Simulation summary

[PBEsol on HSE06 geometries] monoclinic HfO₂ (P2₁/c), yttrium atom occupying a hafnium lattice site next to a nitrogen atom occupying an oxygen lattice site, charge -1, spin 1/2, on the O site with 4 Hf at a mean 2.20 Å, about C1 symmetry, nucleus: Hf with 6 O at 2.06 to 2.24 Å and 1 N at 2.22 Å, 2.22 Å from the atom with the most spin (remark: this charge is never the stable one; the isotropic part lacks core polarization): A_iso(¹⁷⁷Hf) = -15.9 MHz, axial part (A∥ − A_iso)/2 of the ¹⁷⁷Hf hyperfine tensor = -0.72 MHz